First-principles data

crystal  symmetry  theory  volume per atom [Å³ per atom]
TaAu$_{2}$  P6/mmm  r2SCAN  17
Mg$_{2}$NaAlSe$_{4}$  I$\bar{4}$2m  r2SCAN  26
CrMn$_{3}$Ni$_{2}$  Amm2  PBEsol  10
Ag$_{8}$Cd  I4/mmm  r2SCAN  18